formula; space group; case; functional; remark; result
Y4N2Se2S; C2/m; -; r²SCAN + SOC; -; Seebeck coefficient S (undoped, DOS scattering, 900 K) -82 μV K⁻¹
LaY3(BO3)4; R32; electrons; HSE06 + SOC; -; "Seebeck coefficient S at T = 600 K and doping concentration 1e+18 cm⁻³ -506 μV K⁻¹; Seebeck coefficient S at T = 600 K and doping concentration 1e+19 cm⁻³ -310 μV K⁻¹; Seebeck coefficient S at T = 600 K and doping concentration 1e+20 cm⁻³ -135 μV K⁻¹; Seebeck coefficient S at T = 600 K and doping concentration 1e+21 cm⁻³ -75 μV K⁻¹"
Fe3GeTe2; P63/mmc; -; r²SCAN + SOC; -; "orbital moment μL of Ge for spins parallel to the c axis -0.005 Bohr magnetons; orbital moment μL of Te for spins parallel to the c axis 0.045 Bohr magnetons; orbital moment μL of Ge for spins parallel to the a axis -0.006 Bohr magnetons; orbital moment μL of Te for spins parallel to the a axis 0.019 Bohr magnetons"
Cr-Fe-Ni compound CrFe2Ni2; P-1; -; r²SCAN + SOC; -; "magnetocrystalline anisotropy constant 0.30 MJ/m³; magnetocrystalline energy 0.028 meV per magnetic atom; anisotropy field Ba 1.0 T; magnetic hardness parameter κ 0.85; upper limit of the energy product 105 kJ/m³"
Fe-Co-Pd compound FeCoPd4; P4/mmm; -; r²SCAN + SOC; -; "orbital moment μL of Fe for spins parallel to the c axis 0.056 Bohr magnetons; orbital moment μL of Fe for spins parallel to the a axis 0.051 Bohr magnetons"
InGaAs2(110) covered by YPt2; -; -; r²SCAN with HSE06 band edges; this method failed its lab check; "Schottky barrier to the conduction band -0.27 eV; Schottky barrier to the valence band 0.79 eV"
BiTe2; C2/m; holes; HSE06 + SOC; -; Seebeck coefficient S at T = 900 K and doping concentration 1e+18 cm⁻³ 9 μV K⁻¹
AgZnVO4; I-4; V on Zn's site; r²SCAN with HSE06 band edges; further charges may be stable; "(+3/+2) triple donor level above the valence band 0.82 eV; (+1/0) donor level below the conduction band 0.78 eV"
cesium rhodium oxide (Cs4RhO5); I4; -; r²SCAN + SOC; -; "orbital moment μL of Rh for spins parallel to the c axis -0.001 Bohr magnetons; orbital moment μL of Rh for spins parallel to the a axis -0.008 Bohr magnetons"
tin tantalum sulfide (SnTa3S6); P63/mcm; -; HSE06 + SOC; -; thermoelectric power of the undoped crystal parallel to the c axis at 300 K 4 μV K⁻¹
Hf2ON2; P1; C on N's site, site 1a at 0.98 0.2 0.92, in the growth that favours it most; r²SCAN with HSE06 band edges; -; formation energy with the Fermi level at midgap 2.49 eV
gadolinium iridium boride (GdIr2B2); Fddd; 193Ir Mössbauer spectrum; r²SCAN; -; "quadrupole splitting (QS) at the Ir site 3.63 mm/s; iridium electric field gradient (Vzz) 23.4 ×10²¹ V/m²; Ir quadrupolar asymmetry parameter ηQ 0.15"